Task: estimate the r2SCAN+rVV10 result for cubic TeZn.
Answer: crystal density 5.70 g cm⁻³, decomposition energy (negative if stable) -363 meV/atom and cohesion energy 2.63 eV per atom
Measurements on it find a density of 5.7 g/cm³ (zincblende) and a cohesive energy of 2.25 eV per atom (298 K).